LAK on r²SCAN geometries run on low-density amorphous InGaZnO4 (5.24 g/cm³), O atom (bonded to 2 In and 1 Zn; 3.94 Å from the defect) at an O vacancy (charge 0; the missing O was bonded to 3 In and 1 Zn; nearest metals In at 1.5 Å, In at 2.0 Å, Zn at 2.8 Å, In at 2.8 Å and In at 3.3 Å) (remark: such values missed their lab check; a learned potential made the glass) finished: ¹⁷O quadrupolar coupling constant C_Q = 3.76 MHz